First-principles data

Formula	Symmetry	System	Method	Remark	Result
amorphous SiO2 with a surface OH density of 4.1 nm⁻²	-	reaction O-H* + Si2Cl6 → O-SiCl3* + SiHCl3 (first ligand exchange; SiCl3 = trichlorosilyl), calculated in a cell of 1.45 square nanometers	RPBE//r2SCAN+rVV10	r2SCAN+rVV10 missed its lab check on barriers; a lower path may exist; one patch of a glass that a learned potential made	E_a (from the adsorbed state) 1.58 eV; energy of the transition state with respect to the infinitely separated reactants 2.06 eV; reverse energy barrier from the product state before desorption 2.67 eV; overall kinetic barrier (largest E_later − E_earlier over all pairs of states, counting desorption) 2.06 eV
Sb on Ta's site in amorphous TaB2	-	mean over sites	PBEsol on r2SCAN geometries	not checked against measurements; a learned potential made the glass; some hops end in hardly any well; sites were chosen for an easy hop of the host's atom	migration barrier into a neighboring Ta vacancy 0.83 eV
clean hexagonal La2O3(0001) slab	-	ordered monolayer of the carboxylic acid C19H38O2 (R-COOH → RCOO* + H*, R = octadecyl, H* on a surface anion), 2.99 molecules/nm², 2 per cell	rev-vdW-DF2	this kind of calculation missed its lab check; includes a rearrangement of the surface	d_SAM (top uncoated-surface atom to top adsorbate atom, excl. H) 13.9 angstrom
gaseous AsH(OMe)	-	name: hydrido(methoxo)arsenic	binary-encounter-Bethe (BEB) theory on Hartree-Fock orbitals with an ωB97M-V threshold	this method missed its lab check	σ_max (total electron-impact ionization) 8.38 Å²
4H-SiC	-	complex formed by a Si vacancy and a S dopant on a C site, 4H polytype, charge -2, on the Si site with 4 C at 1.88 to 1.89 Å and the C site with 4 Si at 1.88 to 1.90 Å, atom: Si with 3 C at 1.84 to 1.87 Å and 1 S at 2.19 Å, 2.2 Å from the defect	PBEsol ΔSCF on r2SCAN geometries	such values missed their lab check; the frozen core may make Si's shifts 10 to 20% too large	Si 2p core-level shift relative to the same site in the perfect crystal -0.39 eV; Si 2p BE shift referenced to the mean over Si sites in the pristine host -0.37 eV
interstitial C atom at the TiN(111)/C54-TiSi2(001) coincidence interface with N termination on the TiN side	-	1 solute atom/1.38 nm², supercell matching 7:19 surface cells, rotation θ = 4.2°, ε(TiN) = -3.1%, -3.6%, with a < b < c	RPBE	the same calculation in r2SCAN missed its lab check; an idealized interface, with no sites tried inside the TiN; may depend strongly on the coverage; the host has moments that may be an artifact; the conductor would break within itself first; the fracture surfaces are metastable	Rice-Wang ΔW_sep per solute, solute retained on the cleaved TiN surface (< 0 embrittling) -0.54 eV
Si3H8 adsorbed on the Si-terminated NbSi2(10-12) surface pre-covered by 5.2 I nm⁻²	-	1.53 nm² of surface per periodic cell	RPBE//rev-vdW-DF2	the same calculation in rev-vdW-DF2 missed its lab check on clean surfaces; an adsorbed state may be short-lived	surface binding energy of the adsorbate, E_b (negative if bound) 0.57 eV
(2×1)-reconstructed Si(100) surface with each dimer atom capped by a single Cl	-	etch step Cl2(g) → Cl (held as an anion, near the surface but with no covalent bond to it) + Cl (on the site's own Si and its neighbour Ge), with the surface's Si-Ge parted (the first reaction of Cl2 near the Si-Ge back bond of (*Ge)2(*GeCl)SiCl; Ge in place of three of the site's Si neighbours), computational cell spanning 1.18 nm² in the surface plane	HSE06-D3(BJ)//r2SCAN+rVV10	its k-points omit Γ, so the gap may be too wide	calculated gap between the highest occupied and lowest unoccupied levels of the thin slab before reaction, including surface states 1.95 eV; slab HOMO energy vs. vacuum before the reaction step -6.55 eV; pre-reaction lowest unoccupied energy level of the slab with respect to vacuum -4.60 eV; calculated thin-slab band gap including surface states at the transition state 1.78 eV; calculated thin-slab energy gap with the products still on the surface, taking surface states into account 1.46 eV
isolated W adatom on a freestanding 2H-phase WS2 monolayer biaxially stretched by 4%	-	-	DFT-HSE06	the adatom has sunk in, nearly as a split interstitial; the same atoms are lower as another defect; not checked against measurements	binding energy of the free neutral atom to the sheet (positive if bound) 2.25 eV
Al(CH3CH(CH2)CH3)3 adsorbed on Al/Ni-terminated NiAl(110) precovered with 1.8 acac per nm²	-	1.64 nm² cell, acac: acetylacetonate	rev-vdW-DF2	this method missed its lab check on clean surfaces	surface binding energy of the adsorbate, E_b (negative if bound) -1.17 eV
H interstitial in amorphous In-Ga-O (In:Ga = 1:2)	-	sample #1, 180 atoms	HISS + transition-state theory with r2SCAN prefactors	a learned potential made the glass; the activation energy is too high, to judge by measurements	log10 D (cm²/s) at 100 °C, q = +1 -20.1; log10 D (cm²/s) at 200 °C, q = +1 -16.3; log10 D (cm²/s) at 300 °C, q = +1 -13.8; log10 D (cm²/s) at 400 °C, q = +1 -12.0
Ir	Fm-3m	adsorbed atomic F on the (111) surface, unreconstructed, with the B step (close-packed, with a triangular microfacet), on the vicinal (332) surface with terraces 12.5 Å wide, one F per 8.1 Å of step	DFT-PBEsol	the same calculation in r2SCAN+rVV10 missed its lab check	step-edge binding energy E_b (most favourable terrace site to most favourable step site, positive for attraction to the step) 0.56 eV; step energy change Δβ per unit length (F moved from terrace to step) -68 meV/Å; log10 enrichment factor of the preferred step site over the preferred terrace site from dilute-limit Boltzmann statistics at 25 °C 9.4; log10 enrichment factor of the preferred step site over the preferred terrace site from dilute-limit Boltzmann statistics at 200 °C 5.9; log10 enrichment factor of the preferred step site over the preferred terrace site from dilute-limit Boltzmann statistics at 400 °C 4.2
isolated W adatom on Cu(111) whose top layer contains Pb at a fraction of 1/4	-	-	r2SCAN+rVV10	the adatom is metastable, as it's lower once it enters or rearranges the surface; functionals disagree on its spin; the added element's arrangement is assumed	energy change upon incorporation by exchange with a surface atom -1.242 eV
β-Si3N4(0001) with 6.0 NH2 and 6.0 NH per nm²	-	band of the wag of NH2 bonded to Hf and Si (mixed with the skeletal bend at Si bonded to four N; the lower in wavenumber of 2 such; one mode per cell) at the reacting site before the step N-H* + N-Hf(NH2)3* → (N)2Hf(NH2)2* + NH3 (earlier: HfCl4 binds at N-H and loses Cl as HCl, then NH3 replaces the grafted group's Cl with NH2, releasing HCl (three times)), 1.5 nm² cell	DFT-PBEsol	not checked against measurements; less sure, as it couples to atoms that were held; rough, from few k-points	in-plane infrared intensity I_x + I_y per cell 37 km/mol
alpha-Al2O3	-	As dopant on an O site, total magnetization (μB): 1 for q = +2, 0 for q = +1	DD-r2SCAN	one charge is never the lowest (negative U); such barriers missed their lab check, and real ones can be far lower	Marcus-theory energy barrier to hole capture, initial charge +1 1.11 eV
splitting of the germanium model compound Ge(OH)F2-GeH3 at the Ge-Ge bond by the OH⁻ anion in water	-	associative pathway, 3 additional explicit waters, etchant concentration 1 mol/L	PBE0-D3(BJ)/SMD//B3LYP-D4	this method missed its lab check	Gibbs free energy of association of the separated reactants into the reactant complex at 25 °C -5.1 kJ/mol; Gibbs free energy of the first transition state (Ge-O bond formation and 2 H transfers) relative to the separated reactants at 25 °C 21.7 kJ/mol; ΔG(INT1, adduct) at 25 °C relative to separated reactants -39.9 kJ/mol; ΔG‡ of TS2 (Ge–Ge scission, 25 °C) measured from the separated reactants 80.8 kJ/mol; G(INT2) − G(separated reactants) at 25 °C (bond broken, new group on the center) 70.3 kJ/mol; relative Gibbs energy of the third transition state (hydrogen transfer, 25 °C, separated reactants = 0) 73.8 kJ/mol